DFT results

r2SCAN predicts that LaPdAuGa2 [P4/nmm] has a width of hyperbolic range of 0.00 eV and a mean interband ε2 from 800 to 2500 nm of 48.
r2SCAN gives PbTc2O6 [R-3m, no. 166] an energy of formation of -1.57 eV/atom.
r2SCAN predicts that PtCu2Sn8 [C2/m, no. 12] has an interband ε2 (0.5 eV) of 90, an interband ε2 (0.75 eV) of 74, an interband ε2 (1 eV) of 65, an interband ε2 (1.25 eV) of 51, an interband ε2 (1.5 eV) of 44 and an interband ε2 (2 eV) of 27.
r2SCAN gives Ti2CrSi6 [C222, no. 21] a nearest neighbours (Si–Si) of 2.47 Å, a nearest neighbours (Cr–Si) of 2.49 Å and a nearest neighbours (Ti–Si) of 2.53 Å.
r2SCAN gives Na2CuHgF8 [P-1, no. 2] a theoretical band gap of 0.92 eV.
r2SCAN gives Mg2NiPdGa4 [Amm2] an electrons per atom (filled shells, Ni 3d) of 8.9, a band centre from the Fermi level (filled shells, Ni 3d) of -2.05 eV, an electrons per atom (filled shells, Pd 4d) of 9.4, a band centre from the Fermi level (filled shells, Pd 4d) of -3.97 eV, an electrons per atom (filled shells, Ga 4s) of 1.2 and a band centre from the Fermi level (filled shells, Ga 4s) of -6.58 eV.
r2SCAN+U gives CaLaMnSnO6 [P1, no. 1] a mean electron mass of 1.90 m_e.
r2SCAN+rVV10 shifted to the HSE06 gap predicts that RbPdHBr6 [P-1, no. 2] has a refractive index at long wavelengths of 2.64, an electronic permittivity of 6.98, a refractive index at 589 nm of 3.25, a birefringence at long wavelengths of 0.625, a birefringence at 589 nm of 1.304 and an onset of direct absorption at 1 per μm of 1.49 eV.